DFT results

Calculations on one impact of a neutral 5 eV H atom on single layer of WS₂ (incidence along the surface normal, lateral distance 0.49 Å to an S at the top and 1.42 Å to a W 1.6 Å below the top, slab temperature 0 K) with r2SCAN molecular dynamics (remark: not checked against measurements; one trajectory, not a mean) yield an E_kin(reflected H) of 4.68 eV, an E_f/Ei of the scattered H of 93.6 %, a θf (scattered H, from normal) of 75 deg and an angular deflection of the scattered hydrogen from its initial direction of 105 deg.